| Formula | Symmetry | Method | Result |
|---|---|---|---|
| Mg7Rh2Sn2 | Immm | DFT (r2SCAN) | nearest neighbours (Mg–Rh) 2.71 Å; nearest neighbours (Rh–Sn) 2.78 Å; nearest neighbours (Mg–Mg) 2.79 Å |
| Ba2PtAu6Zn | C2/m | DFT (r2SCAN) | colour CIELAB (L*) 75; colour CIELAB (a*) 1; colour CIELAB (b*) 1; colour CIELAB (C*) 1 |